| compound | symmetry | case | functional | result | experiment |
|---|---|---|---|---|---|
| ZnHfN2 | R-3m | - | r2SCAN | calculated density 8.19 g/cm^3; decomposition energy (negative if stable) 99 meV atom⁻¹; cohesive energy of the solid 5.43 eV/atom | - |
| AgZnInTe3 | Cm | - | r2SCAN+rVV10 | calculated density 5.88 g/cm^3; decomposition energy (negative if stable) 14 meV atom⁻¹; cohesive energy of the solid 2.88 eV/atom | - |
| HgAl2F6 | Fd-3m | - | r2SCAN | calculated density 5.26 g/cm^3; decomposition energy (negative if stable) 78 meV atom⁻¹; cohesive energy of the solid 4.80 eV/atom | - |
| Li2PdGa | F-43m | - | r2SCAN | calculated density 5.71 g/cm^3; decomposition energy (negative if stable) -22 meV atom⁻¹; cohesive energy of the solid 3.06 eV/atom; N(EF) 0.34 per eV per atom | - |
| ZnGa2Ge2Te2S | P-3m1 | - | r2SCAN+rVV10 | calculated density 5.15 g/cm^3; decomposition energy (negative if stable) 48 meV atom⁻¹; cohesive energy of the solid 3.40 eV/atom | - |
| NdPt4In | C2221 | spin-paired calculation | r2SCAN | calculated density 15.40 g/cm^3; N(EF) 0.501 per eV per atom | - |
| Sr4AcAsSe4 | I4/m | - | r2SCAN+rVV10 | calculated density 5.17 g/cm^3; decomposition energy (negative if stable) 32 meV atom⁻¹; cohesive energy of the solid 4.78 eV/atom | - |
| Zn3As2O6 | Pbam | - | r2SCAN | calculated density 4.26 g/cm^3; decomposition energy (negative if stable) -28 meV atom⁻¹; cohesive energy of the solid 3.99 eV/atom | density 4.28 g/cm³ (reinerite, calculated from X-ray cell) |
| Mo2NiPt3 | Pmmn | - | r2SCAN | calculated density 16.02 g/cm^3; decomposition energy (negative if stable) 34 meV atom⁻¹; cohesive energy of the solid 5.77 eV/atom; N(EF) 0.62 per eV per atom | - |
| Rh4Zn2SnGe | P4/mmm | - | r2SCAN+rVV10 | calculated density 10.84 g/cm^3; decomposition energy (negative if stable) 32 meV atom⁻¹; cohesive energy of the solid 4.81 eV/atom; N(EF) 0.29 per eV per atom | - |
| Fe2Ga | Pnma | - | r2SCAN | calculated density 8.08 g/cm^3; decomposition energy (negative if stable) 26 meV atom⁻¹; cohesive energy of the solid 4.15 eV/atom; N(EF) 0.41 per eV per atom | - |
| K3MoO5 | C2/c | - | r2SCAN+U | calculated density 2.99 g/cm^3; decomposition energy (negative if stable) 92 meV atom⁻¹ | - |